Calculations on In on P's site in MoP (P-6m2) with r2SCAN meta-GGA yield a Bader charge on In of 0.08 e, a μ(In) of 0 μ_B, an Ω_rel of 9.5 Å³, a d_min(In-Mo) of 2.61 Å and a d_min(In-P) of 3.12 Å.
With r2SCAN meta-GGA, we obtain for cleavage fracture on a (111) plane decorated with In_Cu substitutional defects in Cu (Fm-3m, No. 225) (1 In per 3 primitive in-plane unit cells (planar density 6.03 × 10¹⁴ cm⁻²), electrically neutral cell, cleaved between layers initially 2.06 Å apart, In on the relaxed fracture surface) a Bader charge on In of 0.37 e, a d_min(In-Cu) of 2.61 Å and an In height above the topmost host atom of 0.65 Å.